InSbTe$_3$ (P2$_1$/m, monoclinic), p-type carriers by r²SCAN + spin-orbit coupling (remark: The undoped crystal's own electrons and holes change the coefficient by 10 μV/K or more up to 10²⁰ per cm³ at 300 K, up to 10²¹ at 600 K and up to 10²¹ at 900 K, and the second set's often at heavier doping and lower temperature too. Those values, of which some even have their sign reversed, hang on the overlap, and on giving electrons and holes the same relaxation time. r2SCAN can close a real gap. HSE06 gives these bands no gap) → S at carrier concentration 1e+18 cm⁻³ and T = 600 K -29 uV/K, S at carrier concentration 1e+19 cm⁻³ and T = 600 K -25 uV/K, S at carrier concentration 1e+20 cm⁻³ and T = 600 K 11 uV/K, S at carrier concentration 1e+21 cm⁻³ and T = 600 K 64 uV/K
CuGaOS (P2$_1$/c, monoclinic), p-type carriers by HSE06 + spin-orbit coupling → S at carrier concentration 1e+18 cm⁻³ and T = 600 K 758 uV/K, S at carrier concentration 1e+19 cm⁻³ and T = 600 K 560 uV/K, S at carrier concentration 1e+20 cm⁻³ and T = 600 K 362 uV/K, S at carrier concentration 1e+21 cm⁻³ and T = 600 K 166 uV/K
Ag$_2$HgI$_2$S (Cmc2$_1$, orthorhombic), mobile electrons by HSE06 + spin-orbit coupling → S at carrier concentration 1e+18 cm⁻³ and T = 600 K -416 uV/K, S at carrier concentration 1e+19 cm⁻³ and T = 600 K -225 uV/K, S at carrier concentration 1e+20 cm⁻³ and T = 600 K -77 uV/K
orthorhombic BaF$_2$, mobile electrons by HSE06 + spin-orbit coupling → S at carrier concentration 1e+18 cm⁻³ and T = 600 K -580 uV/K, S at carrier concentration 1e+19 cm⁻³ and T = 600 K -383 uV/K, S at carrier concentration 1e+20 cm⁻³ and T = 600 K -196 uV/K, S at carrier concentration 1e+21 cm⁻³ and T = 600 K -61 uV/K
CuS$_5$Sb$_2$Sc (Cmc2$_1$, orthorhombic), mobile electrons by HSE06 + spin-orbit coupling → S at carrier concentration 1e+18 cm⁻³ and T = 600 K -482 uV/K, S at carrier concentration 1e+19 cm⁻³ and T = 600 K -288 uV/K, S at carrier concentration 1e+20 cm⁻³ and T = 600 K -130 uV/K, S at carrier concentration 1e+21 cm⁻³ and T = 600 K -61 uV/K
ordered Mg$_{0.25}$Cd$_{0.75}$O (Cmmm, orthorhombic), p-type carriers by HSE06 + spin-orbit coupling → S at carrier concentration 1e+18 cm⁻³ and T = 600 K 772 uV/K, S at carrier concentration 1e+19 cm⁻³ and T = 600 K 574 uV/K, S at carrier concentration 1e+20 cm⁻³ and T = 600 K 377 uV/K, S at carrier concentration 1e+21 cm⁻³ and T = 600 K 189 uV/K
CuInMg$_2$S$_4$ (I-42m, tetragonal), p-type carriers by r²SCAN + spin-orbit coupling → S at carrier concentration 1e+18 cm⁻³ and T = 600 K 815 uV/K, S at carrier concentration 1e+19 cm⁻³ and T = 600 K 617 uV/K, S at carrier concentration 1e+20 cm⁻³ and T = 600 K 419 uV/K, S at carrier concentration 1e+21 cm⁻³ and T = 600 K 224 uV/K
CaGe$_2$HfO$_7$ (C2, monoclinic), p-type carriers by r²SCAN + spin-orbit coupling → S at carrier concentration 1e+18 cm⁻³ and T = 600 K 775 uV/K, S at carrier concentration 1e+19 cm⁻³ and T = 600 K 577 uV/K, S at carrier concentration 1e+20 cm⁻³ and T = 600 K 379 uV/K, S at carrier concentration 1e+21 cm⁻³ and T = 600 K 189 uV/K
Cu$_3$K$_3$P$_2$ (R-3m, rhombohedral), mobile electrons by r²SCAN + spin-orbit coupling → S at carrier concentration 1e+18 cm⁻³ and T = 600 K -619 uV/K, S at carrier concentration 1e+19 cm⁻³ and T = 600 K -422 uV/K, S at carrier concentration 1e+20 cm⁻³ and T = 600 K -233 uV/K, S at carrier concentration 1e+21 cm⁻³ and T = 600 K -90 uV/K
Ba$_4$InNbO$_8$ (Cmmm, orthorhombic), mobile electrons by HSE06 + spin-orbit coupling → S at carrier concentration 1e+18 cm⁻³ and T = 600 K -639 uV/K, S at carrier concentration 1e+19 cm⁻³ and T = 600 K -442 uV/K, S at carrier concentration 1e+20 cm⁻³ and T = 600 K -253 uV/K, S at carrier concentration 1e+21 cm⁻³ and T = 600 K -114 uV/K
MgAl4O7 (C2/c), holes by HSE06 + spin-orbit coupling → S at carrier concentration 1e+18 cm⁻³ and T = 600 K 780 uV/K, S at carrier concentration 1e+19 cm⁻³ and T = 600 K 582 uV/K, S at carrier concentration 1e+20 cm⁻³ and T = 600 K 385 uV/K, S at carrier concentration 1e+21 cm⁻³ and T = 600 K 203 uV/K
ordered Mg$_{0.2}$Hg$_{0.8}$Se (I-4m2, tetragonal), mobile electrons by r²SCAN + spin-orbit coupling (remark: The undoped crystal's own electrons and holes change the coefficient by 10 μV/K or more up to 10¹⁸ per cm³ at 300 K, up to 10¹⁸ at 600 K and up to 10¹⁹ at 900 K, and the second set's often at heavier doping and lower temperature too. Those values hang on the gap, and on giving electrons and holes the same relaxation time. r2SCAN can close a real gap. HSE06 gives these bands a gap of 0.32 eV) → S at carrier concentration 1e+18 cm⁻³ and T = 600 K -79 uV/K, S at carrier concentration 1e+19 cm⁻³ and T = 600 K -81 uV/K
InCu$_4$Tb (#216), hole carriers by r²SCAN + spin-orbit coupling (remark: The undoped crystal's own electrons and holes change the coefficient by 10 μV/K or more up to 10²⁰ per cm³ at 300 K, up to 10²¹ at 600 K and up to 10²¹ at 900 K, and the second set's often at heavier doping and lower temperature too. Those values hang on the overlap, and on giving electrons and holes the same relaxation time. r2SCAN can close a real gap. In the DFT code and without spin-orbit coupling, HSE06 gives these bands no gap) → S at carrier concentration 1e+18 cm⁻³ and T = 600 K 7 uV/K, S at carrier concentration 1e+19 cm⁻³ and T = 600 K 11 uV/K, S at carrier concentration 1e+20 cm⁻³ and T = 600 K 44 uV/K, S at carrier concentration 1e+21 cm⁻³ and T = 600 K 112 uV/K
LaO$_9$Ta$_3$ (Pnma, orthorhombic), p-type carriers by HSE06 + spin-orbit coupling → S at carrier concentration 1e+18 cm⁻³ and T = 600 K 710 uV/K, S at carrier concentration 1e+19 cm⁻³ and T = 600 K 512 uV/K, S at carrier concentration 1e+20 cm⁻³ and T = 600 K 318 uV/K, S at carrier concentration 1e+21 cm⁻³ and T = 600 K 145 uV/K
CaTi(PO4)2 (C2/m), electrons by HSE06 + spin-orbit coupling → S at carrier concentration 1e+18 cm⁻³ and T = 600 K -779 uV/K, S at carrier concentration 1e+19 cm⁻³ and T = 600 K -580 uV/K, S at carrier concentration 1e+20 cm⁻³ and T = 600 K -382 uV/K, S at carrier concentration 1e+21 cm⁻³ and T = 600 K -181 uV/K
CsF$_2$HO$_6$S$_2$ (C2/c, monoclinic), p-type carriers by HSE06 + spin-orbit coupling (remark: The holes are so heavy that they may hop rather than move in bands, which the calculation assumes) → S at carrier concentration 1e+18 cm⁻³ and T = 600 K 778 uV/K, S at carrier concentration 1e+19 cm⁻³ and T = 600 K 579 uV/K, S at carrier concentration 1e+20 cm⁻³ and T = 600 K 380 uV/K, S at carrier concentration 1e+21 cm⁻³ and T = 600 K 176 uV/K
AgAlSe$_2$ (P4$_2$/m, tetragonal), p-type carriers by HSE06 + spin-orbit coupling → S at carrier concentration 1e+18 cm⁻³ and T = 600 K 607 uV/K, S at carrier concentration 1e+19 cm⁻³ and T = 600 K 409 uV/K, S at carrier concentration 1e+20 cm⁻³ and T = 600 K 219 uV/K, S at carrier concentration 1e+21 cm⁻³ and T = 600 K 72 uV/K
As$_4$BaSr$_2$ (Fdd2, orthorhombic), mobile electrons by HSE06 + spin-orbit coupling → S at carrier concentration 1e+18 cm⁻³ and T = 600 K -552 uV/K, S at carrier concentration 1e+19 cm⁻³ and T = 600 K -356 uV/K, S at carrier concentration 1e+20 cm⁻³ and T = 600 K -177 uV/K, S at carrier concentration 1e+21 cm⁻³ and T = 600 K -73 uV/K
Zn(NO$_3$)$_2$·2H$_2$O (P2$_1$/c, monoclinic), p-type carriers by r²SCAN + spin-orbit coupling → S at carrier concentration 1e+18 cm⁻³ and T = 600 K 737 uV/K, S at carrier concentration 1e+19 cm⁻³ and T = 600 K 539 uV/K, S at carrier concentration 1e+20 cm⁻³ and T = 600 K 341 uV/K, S at carrier concentration 1e+21 cm⁻³ and T = 600 K 152 uV/K
Mg2CdO3 (P-3m1), electrons by r²SCAN + spin-orbit coupling → S at carrier concentration 1e+18 cm⁻³ and T = 600 K -441 uV/K, S at carrier concentration 1e+19 cm⁻³ and T = 600 K -248 uV/K, S at carrier concentration 1e+20 cm⁻³ and T = 600 K -91 uV/K
BaO$_2$Zn (Cmcm, orthorhombic), p-type carriers by HSE06 + spin-orbit coupling → S at carrier concentration 1e+18 cm⁻³ and T = 600 K 732 uV/K, S at carrier concentration 1e+19 cm⁻³ and T = 600 K 534 uV/K, S at carrier concentration 1e+20 cm⁻³ and T = 600 K 336 uV/K, S at carrier concentration 1e+21 cm⁻³ and T = 600 K 148 uV/K
Ge$_4$Ni$_4$Zr$_3$ (Immm, orthorhombic), p-type carriers by r²SCAN + spin-orbit coupling (remark: The undoped crystal's own electrons and holes change the coefficient by 10 μV/K or more up to 10²⁰ per cm³ at 300 K, up to 10²¹ at 600 K and up to 10²¹ at 900 K, and the second set's often at heavier doping and lower temperature too. Those values hang on the overlap, and on giving electrons and holes the same relaxation time. HSE06 gives these bands no gap) → S at carrier concentration 1e+18 cm⁻³ and T = 600 K 16 uV/K, S at carrier concentration 1e+19 cm⁻³ and T = 600 K 16 uV/K, S at carrier concentration 1e+20 cm⁻³ and T = 600 K 17 uV/K, S at carrier concentration 1e+21 cm⁻³ and T = 600 K 25 uV/K
AgGaSTe (Cc, monoclinic), p-type carriers by HSE06 + spin-orbit coupling → S at carrier concentration 1e+18 cm⁻³ and T = 600 K 545 uV/K, S at carrier concentration 1e+19 cm⁻³ and T = 600 K 352 uV/K, S at carrier concentration 1e+20 cm⁻³ and T = 600 K 198 uV/K, S at carrier concentration 1e+21 cm⁻³ and T = 600 K 111 uV/K
MgZnSnF6 (P312), electrons by HSE06 + spin-orbit coupling → S at carrier concentration 1e+18 cm⁻³ and T = 600 K -530 uV/K, S at carrier concentration 1e+19 cm⁻³ and T = 600 K -334 uV/K, S at carrier concentration 1e+20 cm⁻³ and T = 600 K -159 uV/K, S at carrier concentration 1e+21 cm⁻³ and T = 600 K -92 uV/K
KO$_4$PZn (Pna2$_1$, orthorhombic), p-type carriers by r²SCAN + spin-orbit coupling (remark: The holes are so heavy that they may hop rather than move in bands, which the calculation assumes) → S at carrier concentration 1e+18 cm⁻³ and T = 600 K 850 uV/K, S at carrier concentration 1e+19 cm⁻³ and T = 600 K 651 uV/K, S at carrier concentration 1e+20 cm⁻³ and T = 600 K 453 uV/K, S at carrier concentration 1e+21 cm⁻³ and T = 600 K 256 uV/K
Cd2Zn2TeSe3 (C2), electrons by r²SCAN + spin-orbit coupling → S at carrier concentration 1e+18 cm⁻³ and T = 600 K -304 uV/K, S at carrier concentration 1e+19 cm⁻³ and T = 600 K -132 uV/K
Se$_6$Sn$_2$Te (C2/m, monoclinic), p-type carriers by r²SCAN + spin-orbit coupling (remark: The undoped crystal's own electrons and holes change the coefficient by 10 μV/K or more up to 10¹⁹ per cm³ at 600 K and up to 10²⁰ at 900 K, and the second set's often at heavier doping and lower temperature too. Those values, of which some even have their sign reversed, hang on the gap, and on giving electrons and holes the same relaxation time. r2SCAN usually makes a gap too narrow. HSE06 gives these bands a gap of 0.58 eV) → S at carrier concentration 1e+18 cm⁻³ and T = 600 K -14 uV/K, S at carrier concentration 1e+19 cm⁻³ and T = 600 K 296 uV/K, S at carrier concentration 1e+20 cm⁻³ and T = 600 K 220 uV/K, S at carrier concentration 1e+21 cm⁻³ and T = 600 K 64 uV/K
ordered Hg$_{0.25}$Cd$_{0.75}$Te (P-43m, cubic), mobile electrons by r²SCAN + spin-orbit coupling (remark: The undoped crystal's own electrons and holes change the coefficient by 10 μV/K or more up to 10¹⁸ per cm³ at 900 K, and the second set's often at heavier doping and lower temperature too. Those values hang on the gap, and on giving electrons and holes the same relaxation time. r2SCAN usually makes a gap too narrow. HSE06 gives these bands a gap of 0.82 eV) → S at carrier concentration 1e+18 cm⁻³ and T = 600 K -236 uV/K, S at carrier concentration 1e+19 cm⁻³ and T = 600 K -96 uV/K
CaTiF6 (Fm-3m), electrons by HSE06 + spin-orbit coupling (remark: The electrons are so heavy that they may hop rather than move in bands, which the calculation assumes) → S at carrier concentration 1e+18 cm⁻³ and T = 600 K -870 uV/K, S at carrier concentration 1e+19 cm⁻³ and T = 600 K -672 uV/K, S at carrier concentration 1e+20 cm⁻³ and T = 600 K -473 uV/K, S at carrier concentration 1e+21 cm⁻³ and T = 600 K -273 uV/K
BiLaOS$_2$ (P4/nmm, tetragonal), p-type carriers by HSE06 + spin-orbit coupling → S at carrier concentration 1e+18 cm⁻³ and T = 600 K 537 uV/K, S at carrier concentration 1e+19 cm⁻³ and T = 600 K 374 uV/K, S at carrier concentration 1e+20 cm⁻³ and T = 600 K 175 uV/K, S at carrier concentration 1e+21 cm⁻³ and T = 600 K 50 uV/K
I$_3$La$_3$Ru (P2$_1$/m, monoclinic), mobile electrons by r²SCAN + spin-orbit coupling (remark: The undoped crystal's own electrons and holes change the coefficient by 10 μV/K or more up to 10²⁰ per cm³ at 300 K, up to 10²¹ at 600 K and up to 10²¹ at 900 K, and the second set's often at heavier doping and lower temperature too. Those values, of which some even have their sign reversed, hang on the overlap, and on giving electrons and holes the same relaxation time. r2SCAN can close a real gap. HSE06 gives these bands a gap of 0.14 eV) → S at carrier concentration 1e+18 cm⁻³ and T = 600 K 19 uV/K, S at carrier concentration 1e+19 cm⁻³ and T = 600 K 17 uV/K, S at carrier concentration 1e+20 cm⁻³ and T = 600 K -4 uV/K, S at carrier concentration 1e+21 cm⁻³ and T = 600 K -44 uV/K
AgO (I41/a), holes by r²SCAN + spin-orbit coupling (remark: The undoped crystal's own electrons and holes change the coefficient by 10 μV/K or more up to 10¹⁹ per cm³ at 300 K, up to 10²⁰ at 600 K and up to 10²¹ at 900 K, and the second set's often at heavier doping and lower temperature too. Those values, of which some even have their sign reversed, hang on the gap, and on giving electrons and holes the same relaxation time. r2SCAN usually makes a gap too narrow. HSE06 gives these bands a gap of 0.89 eV) → S at carrier concentration 1e+18 cm⁻³ and T = 600 K -48 uV/K, S at carrier concentration 1e+19 cm⁻³ and T = 600 K -19 uV/K, S at carrier concentration 1e+20 cm⁻³ and T = 600 K 187 uV/K, S at carrier concentration 1e+21 cm⁻³ and T = 600 K 156 uV/K